DFT results

crystal; symmetry; system; theory; ionization potential [eV]
SnAs; R3m; nanosheet, 3-layer-thick film; PBEsol+D3; 4.7
CsPSSe2; Immm; (110) surface plane, thickness t = 11.4 Å; DFT-r2SCAN; 5.1
PdK2S2; Cmc21; (010) surface plane, thickness t = 11.5 Å; HISS+SOC; 4.1
ordered AlP0.8Sb0.2; I-4; (100) surface plane, thickness t = 8.8 Å; DFT-PBEsol; 4.8
W2S3Te; C2/m; sheet, 2 layers; HISS; 4.8
As2SSe2; R-3m; sheet, 3 layers; HSEsol; 5.5
AuLiH2; R-3m; (11-20) surface plane, thickness t = 4.7 Å; DFT-PBEsol; 4.9
In2Ga6Se7S; Cm; sheet, 1 layer; HSE06+D3; 6.3
ordered Ge0.25Si0.75; Pmmn; (100) surface plane, d_slab = 9.7 Å, hydrogen termination; HISS; 5.2
Ga2Al3P5; C2; (100) surface, 12.9 Å film; PBEsol+D3(BJ); 5.0
SnPbS2; Pmmn; (100) surface plane, thickness t = 4.1 Å; DFT-PBEsol; 4.8
PdSeI2; P-1; (010) surface, 12.7 Å film; DFT-HSE06; 6.0